{"formula": "Mg3YLu3Co2", "sg": "Pm", "xc": "r2SCAN meta-GGA", "mean interatomic distance between yttrium and its 2 nearest neighbouring atoms [Å]": 2.653, "mean interatomic distance between lutetium and its 2 nearest neighbouring atoms [Å]": 2.708}